Crystal; Case; Functional; Remark; O 1s core-level binding energy (CLBE, from the surface's pre-adsorption vacuum level, aligned to one measured peak) [eV]; ΔE_B(O 1s) relative to the substrate line [eV]
hydroxylated monoclinic HfO2 (-111) facet with 2.3 terminal OH and 2.3 μ-OH groups per nm²; "surface O atom (bonded to H and Hf, and to Hf of the adsorbate; donating an H bond to O; 0.3 Å above the adsorbate-free surface's top heavy atom) beside intact adsorbed HfCl4, θ = 0.76 nm⁻²"; HSE06 ΔSCF on r²SCAN+rVV10 geometries; "its lab check passed, but had no case like this; partly dissociated, with a bond stretched by over 18%; at best metastable, as a reacted form is lower; a bond of the surface opens"; 536.39; 1.19